First-principles data

Task: estimate the DFT-PBEsol result for Zn on the Al site (Zn_Al) (12-fold site) in G-phase Ti₆Ni₇Al₁₆ (1 in 16).
Answer: DOS within ~0.4 eV of EF 0.431 states/eV per atom

Q: What does DFT-PBEsol give for a neutral Ni-on-Co antisite (Ni_Co) in RuCoNi₂Al₄ [P4/mmm] (32-atom cell)?
A: The DOS within ~0.4 eV of EF is 0.425 states/eV per atom, the spin polarization around the Fermi energy is -0.52 %, the total spin magnetic moment of the cell is 0.267 μ_B and the largest on-site spin moment is 0.097 μ_B.

Q: What does DFT-HSE06 give for IrCo₆Ni [P6̄m2] (remark: doubtful: the run may have ended in a false, metastable or unconverged electronic or spin state)?
A: The DOS within ~0.4 eV of EF is 0.430 states/eV per atom, the spin polarization around the Fermi energy is -53.21 % and the largest on-site spin moment is 2.156 μ_B.

Task: estimate the DFT-HSE06 result for BaSrUCoO6 [F-43m] (remark: doubtful).
Answer: DOS within ~0.4 eV of EF 0.356 states/eV per atom and spin polarization around the Fermi energy -100 %

Q: What does DFT-HSE06 give for Au on the Ag site (Au_Ag) in Ti₄AgC₃ [P6₃/mmc] (25% Au)?
A: The DOS within ~0.4 eV of EF is 0.309 states/eV per atom.

Task: estimate the MS2 result for Sn on the C site (Sn_C) (next to 1 Si and 3 W) in WSi₂C₃ [P3m1] (16.7% Sn).
Answer: DOS within ~0.4 eV of EF 0.342 states/eV per atom

Task: estimate the DFT-PBEsol result for ordered FeSn₀.₇₅Ge₀.₂₅ [P4/mmm].
Answer: DOS within ~0.4 eV of EF 0.852 states/eV per atom

Task: estimate the HISS result for α-WP₂.
Answer: DOS within ~0.4 eV of EF 0.198 states/eV per atom

Q: What does HISS give for a neutral Al-on-Hf antisite (Al_Hf) in HfNi₄Al₃ [P4/mmm] (32-atom cell)?
A: The DOS within ~0.4 eV of EF is 0.331 states/eV per atom.

Task: estimate the r2SCAN+SOC result for Y₆RhZn [C2/m].
Answer: DOS within ~0.4 eV of EF 1.163 states/eV per atom

Q: What does DFT-HSE06 give for Au on the Cu site (Au_Cu) in Nb₄CuSi [P4/mcc] (1 in 4)?
A: The DOS within ~0.4 eV of EF is 0.672 states/eV per atom.

Task: estimate the DFT-HSE06 result for CuNi₃O₄ [Fmmm].
Answer: DOS within ~0.4 eV of EF 0.249 states/eV per atom and energy relative to the composition-weighted average of CuO and NiO in their P42/mmc forms 26.06 meV atom⁻¹